First-principles data

RuAsTe [P2₁/c, monoclinic], (001) face, thickness t = 5.9 Å by r²SCAN => computed energy gap 0.00 eV
BeCd₄SSe₄ [R3m, rhombohedral], neutral Hᵢ defect, relative to the pure elements, supercell of 40 atoms by r²SCAN => ΔE_f 2.19 eV
intermetallic Mg₂LaAu₄Zn [R3̄m, rhombohedral], (112̄0) face, thickness t = 9.0 Å by HSE06 => computed energy gap 0.00 eV
Rb₂WF₄Cl₂ [C2/m, monoclinic], (010) face, thickness t = 9.2 Å by r²SCAN => mean density of states in a window of roughly ±0.2 eV centred on E_F 0.936 states/eV per atom